Computed values

hexagonal MoP (P-6m2, No. 187), vacancy-mediated migration of La, on Mo's site, paired with a vacancy of Mo; PBEsol on r2SCAN geometries (remark: not checked against measurements; a structure wasn't relaxed in its final electronic state); solute–vacancy binding enthalpy at 0 K (positive when the pair is bound) 0.49 eV